Computed values

Crystal, Space group, System, Method, Electron work function [eV]
Ni3Rh, -, "(100) film, t_film ≈ 8 Å, surface ∥ parent {0001}_hex, Co replacing the outermost Ni", hybrid DFT (HSE06), 4.63
Ga4YSr, "I-4m2, no. 119", "(100)-oriented surface, t_film = 8.4 Å", hybrid DFT (HSE06), 3.69
GaAu2La2, "P4/mbm, no. 127", "(100)-oriented surface, t_film = 15.7 Å", hybrid DFT (HSE06), 2.99
Zr2Ge, "P4/nmm, no. 129", "(001)-oriented surface, t_film = 7.7 Å", r2SCAN+rVV10, 3.10
L10 FeNi, P4/mmm, "(110) surface, 3.5 Å film", DFT-PBEsol, 4.74
Zn3Au4Ni, "P4/mmm, no. 123", "(110)-oriented surface, t_film = 6.6 Å", hybrid DFT (HSE06), 4.73
AlGa2Hf2, "Fdd2, no. 43", "(100)-oriented surface, t_film = 4.7 Å", DFT (r2SCAN), 4.14
B1 YS, -, "(001)-oriented surface, t_film = 10.9 Å", DFT (LDA), 2.60
NiCo2, "I4/mmm, no. 139", "(100)-oriented surface, t_film = 6.1 Å", DFT (LDA), 4.49
RhHf5Sb2, "I4/mcm, no. 140", "(101)-oriented surface, t_film = 9.8 Å", DFT-PBEsol, 3.78
BiAu, -, "(001) film, approximately 12 Å thick, with Cu on the outermost Au sites", DFT-PBEsol, 4.21
La3Ba, "P4/mmm, no. 123", "(110)-oriented surface, t_film = 13.1 Å", DFT (LDA), 2.78